Crystal  Space group  Functional  Result
Na2ZnS2  P21/c  DFT (r2SCAN)  occupation n_3d per Zn atom 10; mean energy of the filled zinc 3d states measured from the valence band edge -5.95 eV; occupation n_3p per S atom 5.3; mean energy of the filled sulfur 3p states measured from the valence band edge -1.49 eV
C<sub>17</sub>H<sub>13</sub>NOS<sub>2</sub>  P-1  r2SCAN+rVV10  occupation n_2p per N atom 3.1; mean energy of the filled nitrogen 2p states measured from the valence band edge -6.19 eV; occupation n_3p per S atom 4.0; mean energy of the filled sulfur 3p states measured from the valence band edge -2.57 eV
praseodymium indium germanide (Pr<sub>2</sub>InGe<sub>2</sub>)  P4/mbm  DFT (r2SCAN)  occupation n_5d per Pr atom 2.2; mean energy of the filled praseodymium 5d states measured from the Fermi level -2.25 eV; occupation n_5s per In atom 1.2; mean energy of the filled indium 5s states measured from the Fermi level -5.37 eV; occupation n_5p per In atom 1.9; mean energy of the filled indium 5p states measured from the Fermi level -2.66 eV
C<sub>22</sub>H<sub>18</sub>CuLu<sub>2</sub>N<sub>2</sub>O<sub>18</sub>  P-1  r2SCAN+rVV10  occupation n_2p per N atom 3.4; mean energy of the filled nitrogen 2p states measured from the valence band edge -5.18 eV; occupation n_1s per H atom 0.6; mean energy of the filled hydrogen 1s states measured from the valence band edge -5.86 eV; occupation n_5d per Lu atom 1.2; mean energy of the filled lutetium 5d states measured from the valence band edge -4.74 eV